DFT results

1. strontium magnesium tetrafluoride (SrMgF4) (space group Cmc21), +2% biaxial strain in the (001) plane: PBE cell length a 4.053 Å, unit cell dimension b 15.03 Å, lattice constant c 5.590 Å, ρ 3.665 g/cm³, mean nearest-neighbor separation 2.084 Å, shortest Sr–neighbor distance in the first coordination shell 2.494 Å; vs experiment: unstrained SrMgF4 (Cmcm): density 3.9 g/cm³ (X-ray density, X-ray powder diffraction)
2. Ba-122 (barium iron arsenide), -0.8% uniaxial strain along [001]: PBEsol cell length a 3.910 Å, lattice constant c 12.26 Å, ρ 7.070 g/cm³, mean nearest-neighbor separation 2.498 Å, shortest Ba–neighbor distance in the first coordination shell 3.341 Å, longest Ba–X distance (X = first-shell neighbor) 4.251 Å; vs experiment: unstrained BaFe2As2 (ThCr2Si2 type, I4/mmm): a = 3.962, c = 13.017 Å (298 K)